First-principles data

DFT-r2SCAN run on Ba2O6TiZr (Fm-3m) finished: calculated density = 6.150 g/cm³, mean nearest-neighbour distance = 2.183 Å, unit-cell edge length a = 8.196 Å, mean bond length between the Ti site and its 6 nearest neighbours = 1.990 Å
DFT-PBE run on N5Nb4Zr (R-3m) finished: theoretical electronic band gap = 0.00 eV
DFT-PBE run on Pt2S7SeSn2 (Cm), uniaxially strained by -1% along [010] finished: atomic volume = 23.2 Å3/atom
DFT-PBEsol run on alpha-quartz SiO2 (P3221) (remark: doubtful) finished: hole eff. mass (directional harmonic avg.) = 3.316 m_0
MACE-MPA-0+D3(BJ) (machine-learned potential) run on Ga2SeTe (P3m1), at a pressure of 2 GPa finished: atomic volume = 25.5 Å3/atom
SevenNet-0 (machine-learned potential) run on Ta3Co3Ge2Si (P-6) finished: bulk modulus B_0 = 184 GPa
DFT-PBE run on K2YTe2F (Cmmm) finished: atomic volume = 32.0 Å3/atom
PBE+D3(BJ) run on Mo3ReS8 (Pm), +1.6% biaxial strain in (001), no Poisson relaxation finished: mean nearest-neighbour distance = 2.399 Å, shortest Mo–neighbor distance in the first coordination shell = 2.401 Å, longest Mo–neighbour distance in the first coordination sphere = 2.449 Å